First-principles data

Q: What does HSE give for Bi3Sb (#62)?
A: The calculated band gap is 0.00 eV.

Task: estimate the LAK result for ordered Sr0.5Ca2.5P2 (#10).
Answer: calculated band gap 2.23 eV

Task: estimate the r²SCAN+U+rVV10 result for Cl5Cs2Fe (#123).
Answer: calculated band gap 2.10 eV

Task: estimate the r²SCAN result for Li7N3Ni2 (#191).
Answer: calculated band gap 0.25 eV

Task: estimate the r²SCAN+rVV10 result for Tl3SnSbSe4 (Cm).
Answer: calculated band gap 0.31 eV

Task: estimate the r²SCAN+rVV10 result for CuGe2HO6 (#31).
Answer: calculated band gap 1.04 eV

Task: estimate the HSE result for FePoZr (#216).
Answer: calculated band gap 0.99 eV

Task: estimate the HSE result for N2ZnZr (#33).
Answer: calculated band gap 3.75 eV

Q: What does r²SCAN+U give for CaVO2 (R-3m)?
A: The calculated band gap is 2.50 eV.

Task: estimate the HSE result for Cd2SnSe4 (P2221).
Answer: calculated band gap 1.73 eV

Q: What does GGA-PBE give for Al8LaLi4 (#139)?
A: The calculated band gap is 0.00 eV.

Q: What does HSE give for As2NaO7Sc (#5)?
A: The calculated band gap is 5.87 eV.